Formula, Symmetry, Case, Method, Remark, Result
intermetallic NaBaPt, P6_3/mmc, "(10-10) surface, alternative termination", PBE, perhaps lowered by a distortion, γ_surf 0.51 J m-2
Ca5Bi3, P63/mcm, -, r2SCAN, -, calculated electronic band gap 0.00 eV